Q: What does ωB97M-V/SMD//B3LYP-D4 give for the intermediate in the aqueous cleavage of the Ge-Si bond of GeH(SiH3)(OH)-SiH3 (a cluster model of SiGe) by OH⁻ with N(CH3)4⁺ (3 further explicit waters, etchant at 1 mol/L, its parts already together, direct path with no adduct; at this point: with the bond broken and a new group on the center)?
A: The intrinsic atomic orbital (IAO) charge on the Ge center is 0.99 e and the IAO atomic charge on the departing Si atom is -0.29 e.

Q: What does ωB97M-V/SMD//B3LYP-D4 give for the third transition state in the aqueous cleavage of the Ge-Ge bond of GeH(GeH3)(OH)-GeH3 (a cluster model of germanium) by HF with H3O⁺ (3 further explicit waters, etchant at 1 mol/L, its parts already together, associative path; at this point: H transfer)?
A: The intrinsic atomic orbital (IAO) charge on the Ge center is 1.07 e and the IAO atomic charge on the departing Ge atom is -0.20 e.